[DFT-r2SCAN] Y4MgAu in No. 216: average Y Bader charge = 1.04 e, average Mg Bader charge = -1.13 e, average Au Bader charge = -2.76 e
[DFT-r2SCAN] Sr2YAu4Ga3 in P-4m2: interband imaginary permittivity ε″ at 0.5 eV = 66, interband imaginary permittivity ε″ at 0.75 eV = 57, interband imaginary permittivity ε″ at 1 eV = 32, interband imaginary permittivity ε″ at 1.25 eV = 21, interband imaginary permittivity ε″ at 1.5 eV = 27, interband imaginary permittivity ε″ at 2 eV = 16